crystal; symmetry; method; bulk elastic modulus [GPa]
Ba2Ta2O7; Cmcm; r²SCAN; 109
SrCaMgSbAs; Cmc21, #36; r2SCAN+rVV10; 44
Y2InC; R-3m, #166; r²SCAN; 72
CsNaZn2P2; P-3m1, #164; r²SCAN; 42
C13H22SSi2; P-1, #2; r2SCAN+rVV10; 8
Ba2LaSe3; P-3m1, #164; r2SCAN+rVV10; 51
MgAs2Se4; R-3m; r2SCAN+rVV10; 42
YRu2GeSi; I4mm; r²SCAN; 153
Sc3Co2Si4; C2/m, #12; r²SCAN; 133
Ba4MnSb3O12; Im-3m; r2SCAN+U; 138
Rh2In2Sn; P-3m1; r²SCAN; 135
Ga2Si2O7; P21/c, #14; r²SCAN; 130
Ru2TiGa; P4/mmm, #123; r²SCAN; 230
CoPt5Sb; P4/mmm, #123; r²SCAN; 203
WAl6; Cmcm, #63; r²SCAN; 105
ordered NiSn0.5Ge0.5; Pbcm, #57; r²SCAN; 129
Pd4AgZn3; Pmmm, #47; r²SCAN; 153
Ca2Ir4ZnGe3; P-4m2, #115; r²SCAN; 147
Sr2CoRu3Si4; P-4m2, #115; r²SCAN; 83
Nb5VMo4; P4/mmm; r²SCAN; 196
Sr2Pt2Ga; Immm; r²SCAN; 70
ordered Ba0.75Ca0.25Se; P4/mmm, #123; r2SCAN+rVV10; 42
AgAu5Si; P4/mmm; r²SCAN; 136
In2WO6; Pnnm; r²SCAN; 121
La3ZnIn; Cmcm; r²SCAN; 39
Nb2Te4O13; P-1; r²SCAN; 44
SrSc2In3; P4/mmm, #123; r²SCAN; 53
ordered ZrIn0.5Ga0.5; P4/mmm, #123; r²SCAN; 106
RbC6O2Br4; P212121, #19; r²SCAN; 9
alpha-thorium tetrachloride; -; r2SCAN+rVV10; 31
double perovskite BaYMn2O6; C2/m, #12; r2SCAN+U; 166
La6Al2N; Fm-3m, #225; r²SCAN; 42